Calculated properties

formula  system  theory  remark  result
AbA CaC AcA CbC stacking polytype of 4-layer WS$_{2}$  sites lettered from the bottom, anions in capitals  rev-vdW-DF2  not checked against measurements  mean electrostatic potential at layer 2's atoms minus layer 1's (from the bottom) 68.3 mV; mean electrostatic potential at layer 3's atoms minus layer 2's (from the bottom) 0.0 mV; mean electrostatic potential at layer 4's atoms minus layer 3's (from the bottom) -68.3 mV
a 4-layer stack of BN in Ab Bc Ca Ab stacking  sites lettered from the bottom, anions in capitals  r²SCAN+rVV10  not checked against measurements  mean electrostatic potential at layer 2's atoms minus layer 1's (from the bottom) 142.5 mV; electron transfer upward from layer 1 to layer 2 -3.26 ×10¹² cm⁻²; mean electrostatic potential at layer 3's atoms minus layer 2's (from the bottom) 123.3 mV; electron transfer upward from layer 2 to layer 3 -3.18 ×10¹² cm⁻²; mean electrostatic potential at layer 4's atoms minus layer 3's (from the bottom) 94.0 mV; electron transfer upward from layer 3 to layer 4 -2.93 ×10¹² cm⁻²
5-layer stack of WSe2 in AbA CaC BcB CbC BcB stacking  sites lettered from the bottom, anions in capitals  LDA  not checked against measurements  mean electrostatic potential at layer 2's atoms minus layer 1's (from the bottom) 77.6 mV; mean electrostatic potential at layer 3's atoms minus layer 2's (from the bottom) 64.1 mV; mean electrostatic potential at layer 4's atoms minus layer 3's (from the bottom) 1.2 mV; mean electrostatic potential at layer 5's atoms minus layer 4's (from the bottom) -13.1 mV
4-layer stack of H-MoTe2 in AbA BcB CaC AcA stacking  sites lettered from the bottom, anions in capitals  rev-vdW-DF2 with spin-orbit coupling  not checked against measurements  mean electrostatic potential at layer 2's atoms minus layer 1's (from the bottom) -49.7 mV; mean electrostatic potential at layer 3's atoms minus layer 2's (from the bottom) -57.4 mV; mean electrostatic potential at layer 4's atoms minus layer 3's (from the bottom) -10.3 mV
a 4-layer stack of MoSi2N4 in AbBcBbA BcCaCcB CaAbAaC AbBcBbA stacking  sites lettered from the bottom, anions in capitals  rev-vdW-DF2  not checked against measurements  mean electrostatic potential at layer 2's atoms minus layer 1's (from the bottom) 137.3 mV; mean electrostatic potential at layer 3's atoms minus layer 2's (from the bottom) 137.4 mV; mean electrostatic potential at layer 4's atoms minus layer 3's (from the bottom) 132.9 mV
a 5-layer stack of MoS2 in AbA BcB AbA CaC AcA stacking  sites lettered from the bottom, anions in capitals  rev-vdW-DF2  not checked against measurements  mean electrostatic potential at layer 2's atoms minus layer 1's (from the bottom) -51.2 mV; mean electrostatic potential at layer 3's atoms minus layer 2's (from the bottom) 61.5 mV; mean electrostatic potential at layer 4's atoms minus layer 3's (from the bottom) 61.5 mV; mean electrostatic potential at layer 5's atoms minus layer 4's (from the bottom) -9.0 mV
stack of α-In2Se3 (fourfold side down), α-In2Se3 (fourfold side down) and α-In2Se3 (fourfold side up) (bottom to top) in AbBcA BaAcB AcBbA stacking  sites lettered from the bottom, anions in capitals  LDA  not checked against measurements; rough, as the gap is nearly or fully closed  mean electrostatic potential at layer 2's atoms minus layer 1's (from the bottom) -844.8 mV; mean electrostatic potential at layer 3's atoms minus layer 2's (from the bottom) 86.4 mV